Calculated properties

Compound & Space group & Case & Theory & Remark & Result \\
\hline
Y$_3$PdIn$_5$ & #189 & uniaxially strained by -0.75% along [1-100] & optPBE-vdW & - & DOS within ~0.2 eV of E$_F$ 0.326 states/eV per atom \\
CdCuMg$_2$O$_4$ & #25 & - & PBEsol+SOC & - & DOS within ~0.2 eV of E$_F$ 0.207 states/eV per atom; maximum local spin moment 0.369 μB; maximum absolute local orbital moment 0.062 μB \\
Nb$_6$Cr$_2$Sn & #44 & ε$_{biax}$ = -1.5% in the (001) plane & WC & - & DOS within ~0.2 eV of E$_F$ 1.043 states/eV per atom \\
NbMo$_2$Pt$_2$Al$_4$ & #21 & at a pressure of 4 GPa & HSE12s+SOC & - & DOS within ~0.2 eV of E$_F$ 0.559 states/eV per atom \\
La$_3$SnN$_2$ & #139 & - & r2SCAN meta-GGA & - & DOS within ~0.2 eV of E$_F$ 0.500 states/eV per atom \\
Cu2Co2In3Sn & Pmm2 & on the lattice of Cu2Au2In3Sn & r2SCAN meta-GGA & doubtful & DOS within ~0.2 eV of E$_F$ 0.592 states/eV per atom \\
Al$_3$NiPt & #156 & - & r2SCAN meta-GGA & - & DOS within ~0.2 eV of E$_F$ 0.192 states/eV per atom; shear modulus (VRH average) 88.22 GPa; polycrystalline Young's modulus (Hill) 222.3 GPa; C$_{11}$ 254.7 GPa; C$_{12}$ 99.14 GPa; C$_{13}$ 92.25 GPa \\
NbW$_2$AgAl$_5$ & #5 & +1% equibiaxial strain in (100), other strain components zero & GGA-PBEsol & doubtful: it relaxed to a cell whose proportions differ from the given one's by over 8% & DOS within ~0.2 eV of E$_F$ 0.536 states/eV per atom; E$_{strain}$ 2.713 meV per atom; half-trace of the in-plane stress tensor (compression negative) 2.829 GPa \\
α-Ti & P63/mmc & +1% biaxial strain in the (11-20) plane & LAK & - & DOS within ~0.2 eV of E$_F$ 0.841 states/eV per atom; mean Fermi velocity ⟨v$_F$⟩ 3.179 10⁵ m/s \\
Rb$_2$Au$_6$SnPb & #160 & - & WC & - & DOS within ~0.2 eV of E$_F$ 0.177 states/eV per atom \\
ZrSiGe2 & Pmm2 & - & SCAN & - & DOS within ~0.2 eV of E$_F$ 0.237 states/eV per atom \\
CdCu$_8$ & #139 & - & GGA-PBEsol & - & DOS within ~0.2 eV of E$_F$ 0.302 states/eV per atom; shear modulus (VRH average) 49.91 GPa; polycrystalline Young's modulus (Hill) 134.8 GPa; C$_{11}$ 232.0 GPa; C$_{12}$ 84.54 GPa; C$_{13}$ 134.5 GPa \\
Sr$_4$Hg$_3$Ga & #25 & - & HSE06 hybrid DFT & - & DOS within ~0.2 eV of E$_F$ 0.666 states/eV per atom; shear modulus (VRH average) 12.08 GPa; polycrystalline Young's modulus (Hill) 31.57 GPa; Poisson's ratio from the Hill-averaged bulk and shear moduli 0.306; isotropic aggregate V$_P$ 2.617 km/s; polycrystalline transverse sound velocity 1.382 km/s \\
Nb$_4$Mn$_3$Fe & #47 & - & TM & - & DOS within ~0.2 eV of E$_F$ 0.587 states/eV per atom; spin polarization around the Fermi energy 45.31 %; maximum local spin moment 1.073 μB \\
HfAl$_3$C$_2$N$_2$ & #12 & - & r2SCAN meta-GGA & - & DOS within ~0.2 eV of E$_F$ 0.247 states/eV per atom \\
Zr$_4$MoCo & #97 & - & GGA-PBEsol & - & DOS within ~0.2 eV of E$_F$ 1.232 states/eV per atom \\